Computed values

compound; space group; case; method; result
Li₃CuS₂; No. 115; temperature: 300, bands: hse06, carriers: holes, doping: 19; AMSET (r2SCAN's bands fitted to HSE06's, with spin-orbit coupling); "mobility of holes at 300 K by AMSET 17 cm²/(V s); mobility of holes at 300 K by AMSET along the second-best axis 18 cm²/(V s); share of polar phonons in the pure crystal's scattering of holes at 300 K 96 %; rate at which polar phonons scatter holes in the pure crystal at 300 K 89.9 per ps; mobility with 10¹⁹ holes per cm³ at 300 K by AMSET 16 cm²/(V s); conductivity with 10¹⁹ holes per cm³ at 300 K by AMSET 26 S/cm"
CsNdO₂; No. 194; -; AMSET in r2SCAN with spin-orbit coupling; "mobility of holes at 300 K by AMSET 4 cm²/(V s); Seebeck coefficient with 10¹⁹ holes per cm³ at 300 K by AMSET 477 μV/K"